According to DFT-LDA, monoclinic Ca4Sn2Te7Se [Pm] has an average volume per atom of 30 Å³/atom.
According to PBEsol+SOC, Hf2ZrTa3Mn6 [Cmmm] has a magnetic moment per atom of 0.1 Bohr magnetons per atom.
At the DFT (PBEsol) level, rhombohedral Sr2AuO2Cl [R-3m] (in the Sr2AuO2Br lattice) shows a low-frequency dielectric constant of 9.
According to DFT (PBEsol), SrNi2In2 [I4/mmm] has an average volume per atom of 20 Å³/atom.
According to PET-MAD-S 1.6 (machine-learned potential), triclinic KRbI2BrCl [P1] has a bulk elastic modulus of 11 GPa.
At the PET-MAD-S 1.6 (machine-learned potential) level, tetragonal YCu3Ge [P4mm] shows a bulk elastic modulus of 105 GPa.
At the DFT (PBEsol) level, cubic TaNbMoRh [F-43m] shows an average volume per atom of 16 Å³/atom.
At the vdW-DF-C09 level, hexagonal ScPt2Zn3 [P6/mmm] shows a theoretical bandgap of 0.0 eV.
At the PET-MAD-S 1.6 (machine-learned potential) level, C15 TaV2 [Fd-3m] shows a lowest zone-center optical phonon frequency (negative if imaginary) of 146.4 cm⁻¹.
According to r2SCAN meta-GGA, rhombohedral Mo2TiS3Se3 [R3] (in the Zr2TiS3Se3 lattice) has a theoretical bandgap of 0.0 eV.
At the DFT (PBEsol) level, orthorhombic Ga2Al4P3As3 [Pmm2] (remark: doubtful) shows an electron effective mass of 0.33 mₑ.
According to r2SCAN meta-GGA, trigonal Cr2MoVN4 [P3m1] has a density of states within about 0.2 eV of the Fermi energy of 0.515 states/eV per atom.
At the r2SCAN meta-GGA level, tetragonal Cu2FeSiS4 [I-42m] (remark: not the ground state) shows a formation energy per atom of -0.6 eV per atom.
According to PET-OMAD-S (machine-learned potential), cubic HfRuIrGa [F-43m] has a bulk elastic modulus of 219 GPa.
According to r²SCAN+rVV10, monoclinic ZnCdAs2O7 [Cc] has an average volume per atom of 13 Å³/atom.
According to MACE-MPA-0 (machine-learned potential), rhombohedral Mg2Cu3Si [R-3m] has an arithmetic mean of the Voigt and Reuss shear moduli of 55.10 GPa, a Young's modulus (Voigt–Reuss–Hill average) of 138.8 GPa, a C11 of 163.7 GPa, a C12 of 56.09 GPa, a C13 of 53.48 GPa and a C33 of 217.8 GPa.
At the DFT (PBEsol) level, orthorhombic Zr3P2O3 [Cmcm] shows an average volume per atom of 17 Å³/atom.
According to PBEsol+D3(BJ), orthorhombic CaO4Br2 [Ccce] (in the SrO4Br2 lattice) (remark: doubtful: it relaxed to a cell whose proportions differ from the given one's by over 8%) has a lowest zone-center optical phonon frequency (negative if imaginary) of 71.39 cm⁻¹.
According to r2SCAN meta-GGA, orthorhombic Ga4PAs3 [Pmm2] has a lowest zone-center optical phonon frequency (negative if imaginary) of 77.47 cm⁻¹, a κ_l,avg (300 K) of 36.00 W m-1 K-1 and an average lattice thermal conductivity of the isotopically pure crystal at 300 K of 36.76 W m-1 K-1.
At the DFT (PBEsol) level, half-Heusler ZrPdSn ((111)-plane biaxial strain: +1%) shows a theoretical bandgap of 0.4 eV.
According to rVV10, Tl4O4Cl2IBr [Fmm2] has an average volume per atom of 24 Å³/atom.
According to DFT (PBEsol), orthorhombic SnSSe [I2_12_12_1] (remark: without LO-TO splitting) has an ω_max(Γ) of 326 cm⁻¹.
At the DFT (PBEsol) level, TiRuAl [Cmcm] shows a formation energy per atom of -0.5 eV per atom.
According to r²SCAN-L, trigonal PtSi4C4Sn [P3m1] has a density of states within about 0.2 eV of the Fermi energy of 0.148 states/eV per atom.
At the HSE06 hybrid DFT level, monoclinic Pb2Sn2SeS2Te [Cm] shows a largest normal-mode wavenumber at the simulation cell's Brillouin-zone center of 195.7 cm⁻¹ and a formation energy referenced to the Cm phases of Pb2Sn2S3Te and Pb2Sn2Se3Te of -1.044 meV per atom.
At the HSE06 hybrid DFT level, Li2InGaTe4 [I-4] (at 8 GPa) shows a theoretical bandgap of 2.4 eV.
At the PBEsol+DMFT level, trigonal Ta2W3Mo4 [P-3m1] shows a largest screened d-shell local moment in the paramagnetic phase of 0.034 Bohr magnetons, a maximum instantaneous local moment of a d shell of 1.717 Bohr magnetons and a mass enhancement m*/m of 1.040.
At the rev-vdW-DF2 level, tetragonal BaAl3Si [I4mm] (remark: doubtful: it includes the strain energy of another functional's geometry) shows a formation energy per atom of -0.3 eV per atom.
According to r2SCAN meta-GGA, cubic CuSn2 [Fm-3m] (in the IrSn2 lattice) has a mean nearest-neighbor separation of 2.758 Å and a Cu-site bond length averaged over the 8 nearest neighbours of 2.758 Å.
At the r²SCAN+SOC level, rhombohedral Y6BiO12 [R-3] ((11-20)-plane biaxial strain: -4.5%) shows a density of states within about 0.4 eV of the Fermi energy of 0.482 states/eV per atom, a strain energy of 46.77 meV per atom and an average in-plane stress (tensile positive) of -12.31 GPa.
According to r²SCAN+D3(BJ), monoclinic HfTiTe4 [P2/m] (at a pressure of 3 GPa) has a lowest zone-center optical phonon frequency (negative if imaginary) of 81.45 cm⁻¹.
According to LDA+U, tetragonal Sc2VPO8 [I-4m2] (remark: doubtful: it includes the strain energy of another functional's geometry) has a formation energy referenced to the I41/amd phases of ScVO4 and ScPO4 of 3.947 meV per atom.